With HSE06 on r2SCAN geometries, we obtain for an O atom (bonded to 1 In and 2 Ga; to 2 In and 2 Ga without the defect; 3.74 Å from the defect) at an O vacancy (charge 0; the missing O was bonded to 2 In and 1 Ga; nearest metals In at 1.8 Å, Ga at 1.8 Å, In at 2.5 Å, Ga at 3.6 Å and Ga at 3.6 Å) in amorphous In-Ga oxide (In:Ga = 1:2) (remark: such values missed their lab check; a learned potential made the glass) a ¹⁷O quadrupolar coupling constant C_Q of 3.61 MHz.

With HSE06 on r2SCAN geometries, we obtain for an O atom (bonded to 2 Ga and 2 Zn; 2.51 Å from the defect) at interstitial H (charge -1; as H on metal; nearest metals Zn at 1.7 Å, Ga at 1.8 Å, Zn at 2.6 Å, Ga at 2.7 Å and Zn at 2.7 Å) in amorphous Ga-Zn mixed oxide with a molar Ga-to-Zn ratio of 1:1 (remark: such values missed their lab check; a learned potential made the glass; usually not the lowest form at this charge) a ¹⁷O quadrupolar coupling constant C_Q of 3.26 MHz.

With HSE06 on r2SCAN geometries, we obtain for an O atom (bonded to 1 In and 2 Ga at 1.84 to 2.11 Å) in amorphous indium gallium zinc oxide with an atomic ratio of In:Ga:Zn = 1:3:6 (quenched structure 8, no defects) (remark: such values missed their lab check; a learned potential made the glass) a ¹⁷O quadrupolar coupling constant C_Q of 4.99 MHz.

With HSE06 on r2SCAN geometries, we obtain for an O atom (bonded to 3 Ga; 2.83 Å from the defect) at an O vacancy with one H 3.0 Å away (charge -1; as H on metal; the missing O was bonded to 3 Ga; the metals nearest to the vacant site are Ga at 1.5 Å, Ga at 1.8 Å, Ga at 2.3 Å, Ga at 3.2 Å and Ga at 3.5 Å) in Ga2O3 in the amorphous phase (remark: such values missed their lab check; a learned potential made the glass; metals trap two of the electrons) a ¹⁷O quadrupolar coupling constant C_Q of 6.22 MHz.

With HSE06 on r2SCAN geometries, we obtain for an O atom (neighbours Ga at 1.82 Å (which has 4 O), Ga at 1.82 Å (4 O), Zn at 2.39 Å (5 O); 2.96 Å from the defect) at interstitial H (charge -1; as H on metal; nearest metals Ga at 1.5 Å, Ga at 2.5 Å, Ga at 2.8 Å, Ga at 3.0 Å and Ga at 3.1 Å) in amorphous Ga-Zn mixed oxide with a molar Ga-to-Zn ratio of 2:1 (remark: such values missed their lab check; a learned potential made the glass; usually not the lowest form at this charge) a ¹⁷O quadrupolar coupling constant C_Q of -6.42 MHz and an EFG tensor asymmetry of 0.68.

With HSE06 on r2SCAN geometries, we obtain for an O atom (bonded to 3 Ga; 3.16 Å from the defect) at interstitial H (charge -1; as a hydroxyl; nearest metals Ga at 2.3 Å, Ga at 2.5 Å, Ga at 2.5 Å, Ga at 2.6 Å and Ga at 2.7 Å) in amorphous indium gallium zinc oxide with an atomic ratio of In:Ga:Zn = 1:4:1 (remark: such values missed their lab check; a learned potential made the glass; it may ionize in a larger cell; metals trap two of the electrons, and in HSE06 such forms are almost never as stable as charge +1) a ¹⁷O quadrupolar coupling constant C_Q of 4.80 MHz.

Calculations on an O atom (bonded to 2 In and 1 Ga; 3.35 Å from the defect) at an O vacancy (charge +2; the missing O was bonded to 2 In and 1 Ga; nearest metals In at 2.3 Å, Ga at 2.3 Å, In at 2.4 Å, Ga at 3.2 Å and In at 3.4 Å) in amorphous In-Ga mixed oxide with a molar In-to-Ga ratio of 3:1 with HSE06 on r2SCAN geometries (remark: such values missed their lab check; a learned potential made the glass; includes a lasting rearrangement of the glass) yield a ¹⁷O quadrupolar coupling constant C_Q of 5.50 MHz.

Calculations on an O atom (bonded to 1 In and 2 Ga; 2.94 Å from the defect) at an O vacancy with one H 2.2 Å away (charge -1; as H on metal; the missing O was bonded to 3 Ga; the metals nearest to the vacant site are Ga at 1.5 Å, Ga at 1.6 Å, Ga at 2.2 Å, In at 3.2 Å and Ga at 3.4 Å) in amorphous In-Ga oxide (In:Ga = 1:5) with LAK on r2SCAN geometries (remark: such values missed their lab check; a learned potential made the glass; metals trap two of the electrons, and in HSE06 such forms are almost never as stable as charge +1; the sign means little, as η is near 1) yield a ¹⁷O quadrupolar coupling constant C_Q of 4.95 MHz.